DFT results

HSE06 hybrid DFT run on tetragonal AgCsO (I4/mmm), (110) surface plane, terminated by 2 Cs, with AgO₂ beneath, from the bulk band edges finished: electron affinity = 0.96 eV
r²SCAN+rVV10 run on InSbTe3 (P21/m) finished: exfoliation energy = 19.0 meV/Å², exfoliation energy = 59 meV/atom, layer ionisation energy = 5.12 eV
r²SCAN+rVV10 with HSE06 band edges run on tetragonal Cd₃HgTe₄ (P-4m2), interstitial H (remark: further charges may be stable) finished: transition level above valence band (+1/-1) = 1.09 eV, transition level below conduction band (+1/-1) = 0.02 eV
r2SCAN meta-GGA run on hexagonal AlC₂Nb₃ (P6₃/mmc), (10-10) surface plane, terminated by 0.5 Al (out of NbAl), with Nb (out of NbC), C (out of NbC), NbAl₀.₅ (out of NbAl) and NbC beneath finished: surface energy = 2.15 J/m²
r2SCAN meta-GGA run on baddeleyite-type HfO₂, Mg-on-Hf substitution complexed with a Si-on-Hf substitution (remark: the host may rearrange around Mg_Hf–Si_Hf(0)) finished: transition level above valence band (0/-2) = 0.82 eV
r2SCAN meta-GGA run on zinc-blende GaAs (F-43m), Be on Ga's site next to Cu on Ga's site finished: transition level above valence band (0/-1) = 0.12 eV, transition level above valence band (-1/-2) = 0.34 eV, transition level above valence band (-2/-3) = 0.69 eV
r2SCAN meta-GGA run on cubic AlCMn₃ (Pm-3m), (110) surface plane, terminated by half a plane of Mn, with MnAlC beneath finished: moment within spheres of topmost atoms (Mn) = 3.53 μB
r²SCAN with HSE06 band edges run on RbTmP4O12 (P21/c), Tm on Rb's site, in the growth that favours it most (remark: further charges may be stable) finished: formation energy with Fermi level in mid gap = 3.09 eV